DFT results

With HSE06 (relaxed in HSE06), we obtain for self-trapped holes (a peroxide at charge +2) in amorphous Ga-Zn oxide (Ga:Zn = 1:5) (remark: a learned potential made the glass; not checked against measurements, and a related check on crystals missed) a standard deviation over sites at the top of the valence band of the effective correlation energy U of 0.52 eV.